Simulation summary

TaPt2 [Immm] was studied in DFT (r2SCAN), where its density of states N(E) averaged over approximately E_F ± 0.2 eV equals 0.493 states/eV per atom and its average electron speed at the Fermi level equals 6.414 10⁵ m/s.

Al5P2As2Bi [R3m, no. 160] was studied in r²SCAN+D3(BJ)-ATM, where its density of states N(E) averaged over approximately E_F ± 0.2 eV equals 0.050 states/eV per atom.

BaLaIr2Ge2 [P4mm] was studied in DFT (r2SCAN), where its density of states N(E) averaged over approximately E_F ± 0.2 eV equals 0.575 states/eV per atom, its free-carrier plasma energy averaged over all directions equals 2.240 eV, its ħω_p,ab equals 2.369 eV, its ħω_p,c equals 1.958 eV, its direction-averaged ρλ equals 34.34 10⁻¹⁶ Ω m² and its (ρλ)_ab equals 30.70 10⁻¹⁶ Ω m².

Within rVV10, Sn2TaSe4Te2 [C2/m, no. 12] ((001) plane strained biaxially by +1%, remaining dimensions unchanged) is found to have a density of states N(E) averaged over approximately E_F ± 0.2 eV of 0.518 states/eV per atom, a total energy per atom referenced to zero strain of 1.373 meV per atom and an average in-plane stress (tensile positive) of 0.723 GPa.

Within DFT (r2SCAN), the palladium platinum nickel germanide PdPtNi2Ge2 [P4mm, no. 99] is found to have a density of states N(E) averaged over approximately E_F ± 0.2 eV of 0.184 states/eV per atom, a free-carrier plasma energy averaged over all directions of 3.444 eV, a ħω_p,ab of 3.618 eV, a ħω_p,c of 3.067 eV, a direction-averaged ρλ of 26.65 10⁻¹⁶ Ω m² and a (ρλ)_ab of 23.74 10⁻¹⁶ Ω m².

intermetallic Ti2NbCu6 [P6/mmm, no. 191] was studied in optB88-vdW, where its density of states N(E) averaged over approximately E_F ± 0.2 eV equals 0.581 states/eV per atom.

Within DFT-LDA, the magnesium zirconium nitride MgZr3N [Pmmm, no. 47] is found to have a density of states N(E) averaged over approximately E_F ± 0.2 eV of 0.591 states/eV per atom.

intermetallic Ir5Ni [P4/mmm, no. 123] ((110) plane strained biaxially by +2%, remaining dimensions unchanged) was studied in hybrid DFT (HSE06), where its density of states N(E) averaged over approximately E_F ± 0.2 eV equals 0.706 states/eV per atom, its total energy per atom referenced to zero strain equals 26.53 meV per atom and its average in-plane stress (tensile positive) equals 14.80 GPa.